At the r2SCAN meta-GGA level, LaScZn4 (space group #191) shows an unscreened free-carrier plasma energy ħω_p of 3.64 eV, a smallest principal Drude plasma energy ħω_p of 3.14 eV, a lowest plasmon excitation energy of 12.95 eV, a plasmonic quality factor −ε1/ε2 at 633 nm of 0.30, a solar energy absorption of an opaque layer of 43 % and a luminous transmittance of a 10 nm thick film of 31 %.
According to r²SCAN+rVV10, (HBr)2(Se2Br2) (space group #1) has a me* (14° from [1−10]) of 0.31 mₑ and a me* (17° from [110]) of 1.3 mₑ.
According to r²SCAN+rVV10 shifted to the HSE06 gap, Na3GdBr6 (space group #14) has an E_onset (direct absorption, α = 1/μm) of 5.41 eV, a theoretical energy difference ΔE (absorption onset minus band gap) of 0.13 eV, an E_onset (direct absorption, α = 10/μm) of 6.49 eV, an absorption coefficient at 589 nm from direct transitions of 0.00 per μm and an ideal solar conversion efficiency of a 0.5 micron thick PV cell without phonon-assisted absorption of 0.0 %.
According to r2SCAN meta-GGA, La2Pt4Si3Sb (space group #115) has a Re(ε) at 633 nm of -0.37 and an imaginary part of the relative permittivity at 633 nm of 16.